| Formula | Space group | Method | net moment μ_net with unconstrained spin directions [μB per formula unit] |
|---|---|---|---|
| Cu3MnO4 | P-43m | r2SCAN+U, by a search for non-collinear orders | 2.00 |
| FeMoO3 | Pnma | r2SCAN+U, by a search for non-collinear orders | 0.00 |
| AlGaInMnO6 | P1 | r2SCAN, by a search for non-collinear orders | 0.00 |
| Fe4O5 | Cmcm | r2SCAN+U, by a search for non-collinear orders | 0.00 |
| CoMnNb2Si2 | Pmc21 | r2SCAN, by a search for non-collinear orders | 0.00 |
| iron(II,III) oxide (Fe3O4) | C2/m | r2SCAN+U, by a search for non-collinear orders | 2.61 |
| Al3In2MnO12Sc2 | P-6m2 | r2SCAN, by a search for non-collinear orders | 0.00 |
| GaIr2Mn4Os | I-4m2 | r2SCAN, by a search for non-collinear orders | 0.00 |
| Fe3PS6 | Cm | r2SCAN+rVV10, by a search for non-collinear orders | 0.00 |
| SrLaCuRuO6 | Pc | r2SCAN+U, by a search for non-collinear orders | 0.00 |
| HMnO5Sc2 | P1 | r2SCAN+rVV10, by a search for non-collinear orders | 0.00 |
| O7Th2W2 | Fd-3m | r2SCAN, by a search for non-collinear orders | 0.00 |
| Bi2In4Mn3Te8Zn2 | Pmm2 | r2SCAN+rVV10, by a search for non-collinear orders | 0.92 |
| MnO4Sc2 | Fd-3m | r2SCAN+U, by a search for non-collinear orders | 0.00 |
| CoFeGaO7Sc2 | P63mc | r2SCAN+U, by a search for non-collinear orders | 0.00 |
| Mg3MnO20Ru3Sb3 | Cmm2 | r2SCAN, by a search for non-collinear orders | 1.95 |
| Te2TiV | P63/mmc | r2SCAN+rVV10, by a search for non-collinear orders | 0.00 |